Calculated properties

* rock-salt RbBr [Fm-3m]: DFT-PBEsol unit-cell edge length a 6.843 Å, crystallographic density D_x 3.428 g/cm^3, average nearest-neighbour interatomic distance 3.421 Å, avg. distance from Rb to its 6 NNs 3.421 Å; vs measured: a = 6.889 Å (fcc, 298 K), density 3.35 g/cm³ (cubic, 298 K)